According to RPBE, diffusion of the O interstitial or interstitialcy along the (10-13) twin boundary in WC-type TaN (remark: not checked against measurements) has a defect segregation energy with respect to bulk TaN (negative = bound) of -3.09 eV.